Calculated properties

| compound | space group | system | method | remark | result |
|---|---|---|---|---|---|
| tetragonal lead titanate | - | point defect Sb_{Ti}, 1 in 8 | PBEsol+U | doubtful | total magnetic moment per cell 0.002 Bohr magnetons; maximum spin magnetic moment on a single atom 0.001 Bohr magnetons |
| Zr₄NiBi₂ intermetallic | No. 140 | (101) surface plane, 9.2 Å film | r²SCAN | - | vacuum work function 3.46 eV |
| Mg₃Ir₂PdIn₃ intermetallic | No. 189 | (101̄0) surface plane, 6.6 Å film | HSE06 | - | theoretical band gap 0.00 eV |
| Hf₂CN | No. 160 | neutral point defect v_{N}, 28-atom cell | vdW-DF3-opt1 | - | density of electronic states g(E) within roughly 0.4 eV on either side of the Fermi level 0.410 states/eV per atom |
| beta-gallium selenide | No. 194 | point defect Nb_{Se}, 1 in 16 | rVV10 | - | substitutional energy 4.28 eV |
| Fe₆Co intermetallic | No. 139 | - | PBEsol | - | net magnetization 2.21 μB per atom |
| magnesium chromium tungsten nitride (Mg₆CrWN₈) | No. 8 | - | PET-OMat-S+D3(BJ) (machine-learned potential) | - | volume per atom 11.9 Å^3/atom |
| HgGeSb₂ | No. 122 | (110) surface plane, 9.0 Å film | PBEsol | - | vacuum work function 4.44 eV |